Calculated properties

| formula | system | method | remark | adsorption energy, defined as E(adsorbate/surface) − E(surface) − E(free adsorbate) [eV] |
|---|---|---|---|---|
| 2,2,6,6-tetramethyl-3,5-heptanedione (enol) adsorbed on α-cristobalite SiO2(101) with 2.4 OSiMe3 and 2.4 OH per nm² | molecularly adsorbed at 0.61 per nm² | HSE06-D3//r2SCAN+rVV10 | not checked against measurements; one of several forms of this termination | -0.82 |